Computed values

detailed balance with unit sticking on optB88-vdW//rev-vdW-DF2 predicts that CoH(PF3)4 adsorbed on Al/Co-terminated CoAl(110) (remark: the same calculation in rev-vdW-DF2 missed its lab check on binding energies) has a log10 of the thermal desorption rate constant k_des in s⁻¹ at 200 °C of 10.5, a log10 of the thermal desorption rate constant k_des in s⁻¹ at 300 °C of 11.7 and a log10 of the thermal desorption rate constant k_des in s⁻¹ at 400 °C of 12.5.
detailed balance with unit sticking on r²SCAN+rVV10//rev-vdW-DF2 predicts that Br adatom on N/Ti-terminated TiN(100) (remark: the same calculation in rev-vdW-DF2 missed its lab check on binding energies) has a log10 of the thermal desorption rate constant k_des in s⁻¹ at 200 °C of -25.8, a log10 of the thermal desorption rate constant k_des in s⁻¹ at 300 °C of -18.9 and a log10 of the thermal desorption rate constant k_des in s⁻¹ at 400 °C of -14.1.
detailed balance with unit sticking on r²SCAN+rVV10//rev-vdW-DF2 predicts that SiI₃OC(CH₃)(CHC(CH₃)(O)) adsorbed at the Si-terminated (111) face of CoSi₂ (remark: the same calculation in rev-vdW-DF2 missed its lab check on binding energies; a lower, chelated state may have been missed) has a log10 of the thermal desorption rate constant k_des in s⁻¹ at 200 °C of 2.2, a log10 of the thermal desorption rate constant k_des in s⁻¹ at 300 °C of 5.3 and a log10 of the thermal desorption rate constant k_des in s⁻¹ at 400 °C of 7.5.
detailed balance with unit sticking on rev-vdW-DF2 gives AlCpCl2 adsorbed on Al-terminated Al3Ti(110) (remark: this method missed its lab check on binding energies) a log10 of the thermal desorption rate constant k_des in s⁻¹ at 200 °C of -5.0, a log10 of the thermal desorption rate constant k_des in s⁻¹ at 300 °C of -1.1 and a log10 of the thermal desorption rate constant k_des in s⁻¹ at 400 °C of 1.6.
detailed balance with unit sticking on RPBE//rev-vdW-DF2 predicts that MoOCl2 adsorbed on Mo/N-terminated β-Mo2N(001) (remark: the same calculation in rev-vdW-DF2 missed its lab check on binding energies; some starts fell apart, so it may be short-lived) has a log10 of the thermal desorption rate constant k_des in s⁻¹ at 200 °C of -14.7, a log10 of the thermal desorption rate constant k_des in s⁻¹ at 300 °C of -8.8 and a log10 of the thermal desorption rate constant k_des in s⁻¹ at 400 °C of -4.7.
detailed balance with unit sticking on RPBE//rev-vdW-DF2 predicts that CH₃ adsorbed on Si-terminated t-WSi₂(112) (remark: the same calculation in rev-vdW-DF2 missed its lab check on binding energies) has a log10 of the thermal desorption rate constant k_des in s⁻¹ at 200 °C of -9.5, a log10 of the thermal desorption rate constant k_des in s⁻¹ at 300 °C of -5.1 and a log10 of the thermal desorption rate constant k_des in s⁻¹ at 400 °C of -2.0.
detailed balance with unit sticking on rev-vdW-DF2 gives Ir(cod)Cp adsorbed on Ir(111) (cod: 1,5-cyclooctadiene) (remark: this method missed its lab check on binding energies) a log10 of the thermal desorption rate constant k_des in s⁻¹ at 200 °C of 4.9, a log10 of the thermal desorption rate constant k_des in s⁻¹ at 300 °C of 7.2 and a log10 of the thermal desorption rate constant k_des in s⁻¹ at 400 °C of 8.8.
detailed balance with unit sticking on optB88-vdW//rev-vdW-DF2 predicts that Ru(101̄1) with adsorbed cyclo-CH₂CH₂CH₂CH₂CHCH (remark: the same calculation in rev-vdW-DF2 missed its lab check on binding energies) has a log10 of the thermal desorption rate constant k_des in s⁻¹ at 200 °C of -0.1, a log10 of the thermal desorption rate constant k_des in s⁻¹ at 300 °C of 2.9 and a log10 of the thermal desorption rate constant k_des in s⁻¹ at 400 °C of 5.0.
detailed balance with unit sticking on r²SCAN+rVV10//rev-vdW-DF2 gives SiCl₂I₂ bound to the silicon-terminated (101̄1) face of hexagonal-phase MoSi₂ (remark: the same calculation in rev-vdW-DF2 missed its lab check on binding energies) a log10 of the thermal desorption rate constant k_des in s⁻¹ at 200 °C of 11.0, a log10 of the thermal desorption rate constant k_des in s⁻¹ at 300 °C of 12.0 and a log10 of the thermal desorption rate constant k_des in s⁻¹ at 400 °C of 12.7.
detailed balance with unit sticking on r²SCAN+rVV10//rev-vdW-DF2 gives CH₃NCH₂ on the mixed aluminum/nickel-terminated NiAl (110) surface (remark: the same calculation in rev-vdW-DF2 missed its lab check on binding energies) a log10 of the thermal desorption rate constant k_des in s⁻¹ at 200 °C of 4.7, a log10 of the thermal desorption rate constant k_des in s⁻¹ at 300 °C of 7.0 and a log10 of the thermal desorption rate constant k_des in s⁻¹ at 400 °C of 8.6.
detailed balance with unit sticking on RPBE//rev-vdW-DF2 predicts that adsorbed NbCl₃ on Si-terminated NbSi₂(101̄2) (remark: the same calculation in rev-vdW-DF2 missed its lab check on binding energies; the surface itself rearranges) has a log10 of the thermal desorption rate constant k_des in s⁻¹ at 200 °C of -11.0, a log10 of the thermal desorption rate constant k_des in s⁻¹ at 300 °C of -5.8 and a log10 of the thermal desorption rate constant k_des in s⁻¹ at 400 °C of -2.1.
detailed balance with unit sticking on RPBE//rev-vdW-DF2 gives NO(ads) on Al-terminated CuAl₂(001), θ phase (remark: the same calculation in rev-vdW-DF2 missed its lab check on binding energies; some starts fell apart, so it may be short-lived) a log10 of the thermal desorption rate constant k_des in s⁻¹ at 200 °C of -10.9, a log10 of the thermal desorption rate constant k_des in s⁻¹ at 300 °C of -6.0 and a log10 of the thermal desorption rate constant k_des in s⁻¹ at 400 °C of -2.7.